Computed values

Crystal	Symmetry	System	Method	Remark	Result
Zn$_{10}$LaSr(001)	Pmmm, no. 47	top layer half a layer of SrZn, then Zn	DFT (r2SCAN)	-	surface energy 1.00 J/m²
Sc$_2$W$_3$O$_{12}$ (scandium tungstate)	Pbcn, no. 60	substitutional vanadium impurity at the scandium site	r²SCAN with HSE06 band edges	-	emission width at 300 K (electron capture at charge +1) 0.66 eV
GeSb4S7	P21/m	F on S's site, site 2e at 0.39 0.25 0.04, in the growth that favours it most	r²SCAN+rVV10 with HSE06 band edges	-	formation energy with Fermi level in mid gap 0.25 eV
mullite-type Al$_8$O$_{18}$B$_4$(100)	-	top layer O (out of 3 O), then O (out of AlO$_5$), half a layer of Al, O, AlO$_4$ (out of AlO$_5$), 2 O (out of 3 O) and B, from the bulk band edges	hybrid DFT (HSE06)	-	electron affinity 3.51 eV
Mn$_2$Tm(10$\bar{1}$0)	P6$_3$/mmc, no. 194	top layer Tm$_2$Mn, then Mn	DFT (r2SCAN)	-	outer atoms move out from slab middle (Mn) -0.05 Å; outer atoms move out from slab middle (Tm) -0.02 Å
Cu2MgSiSe4	Pmn21	Zn on Cu's site, in the growth that favours it most	r²SCAN with HSE06 band edges	further charges may be stable	formation energy with Fermi level in mid gap 0.86 eV
SrCuAs	P63/mmc	Sr on Cu's site, in the growth that favours it most	r²SCAN with HSE06 band edges	-	formation energy with Fermi level in mid gap 2.94 eV
Y$_5$Ge$_{0.75}$Si$_{2.25}$	P6$_3$/mcm, no. 193	random solid solution	DFT (r2SCAN)	-	volume 24.9 Å³ per atom
zircon (ZrSiO$_4$)	-	substitutional phosphorus impurity at the silicon site complexed with an oxygen monovacancy (PSi–VO)	hybrid DFT (HSE06)	-	metastable transition level above valence band (+3/+2) 3.14 eV; metastable transition level below conduction band (+3/+2) 3.32 eV; metastable transition level above valence band (+2/+1) 1.76 eV; metastable transition level below conduction band (+2/+1) 4.69 eV; metastable transition level above valence band (-1/-2) 5.65 eV; metastable transition level below conduction band (-1/-2) 0.80 eV
NdBi	Fm-3m	(110) surface, ending in half a plane of NdBi over NdBi	r²SCAN+rVV10	-	tensile surface stress averaged over directions 0.5 N/m
RbH$_2$PO$_3$ (rubidium dihydrogen phosphite)	P2$_1$/c, no. 14	substitutional calcium impurity at the rubidium site (CaRb), atomic position 4e: 0.05, 0.02, 0.23	hybrid DFT (HSE06)	-	transition level above valence band (+1/-1) 6.03 eV; transition level below conduction band (+1/-1) 2.07 eV
YAuSn	P63mc	(10-12) surface, ending in half a plane of Au over Sn	DFT (r2SCAN)	-	mean surface energy 1.11 J/m²; mean tensile surface stress averaged over directions 0.9 N/m